Calculations on trigonal RbLu3O4F2 (P-3m1) with HSE yield a calculated VBM–CBM gap of 4.35 eV.

Calculations on monoclinic Cs7Mn2Br11 (C2/m) with r2SCAN+rVV10 yield a density of 4.40 g/cm^3, an energy relative to competing phases of 62 meV/atom and an E_coh per atom of 3.21 eV atom⁻¹.

With r²SCAN, we obtain for cubic Fe6CuGa (Fm-3m) a magnetic moment of 1.97 μB per atom.

With r²SCAN, we obtain for Mn4O3 (I222) a density of 4.95 g/cm^3 and an E_coh per atom of 4.65 eV atom⁻¹.